## low-density amorphous InGaZnO<sub>4</sub> (4.75 g/cm³), In atom (with a share of the trapped electrons; neighbours O at 2.13, 2.15, 2.25 and 2.33 Å; nearest metal In at 2.96 Å; 1.65 Å from the defect) at an O vacancy (charge 0; the missing O was bonded to 3 In; nearest metals In at 1.7 Å, In at 1.9 Å, In at 2.0 Å, Zn at 3.1 Å and Zn at 3.4 Å)
LAK ΔSCF on r2SCAN geometries results
remark: not checked against measurements; a learned potential made the glass
core-electron binding energy shift ΔCEBE of In 3d from the In mean in the defect-free film: -0.56 eV